DFT results

crystal, symmetry, theory, DOS near E_F (about ±0.2 eV) [states/eV per atom]
AuAgSn2, Pmma, DFT-PBE, 0.341
La2Rh2Cd, P4/mbm, DFT-PBEsol, 0.721